Calculations on SiH<sub>2</sub>Cl on the Si-terminated tetragonal WSi<sub>2</sub>(112) surface at an initial F coverage of 16.9 atoms/nm² (1.24 nm² cell) with optB88-vdW//rev-vdW-DF2 (remark: the same calculation in rev-vdW-DF2 missed its lab check on clean surfaces; the surface itself rearranges; the layer rearranges into a lower form than its reference; the layer has a lower arrangement that the search missed; may include a further rebuilding of the surface) yield an E<sub>form</sub> (ref. SiH<sub>4</sub>(g), HCl(g), H<sub>2</sub>(g)) of -0.54 eV and a weakening of adsorption relative to the clean surface (positive if weaker) of 1.22 eV.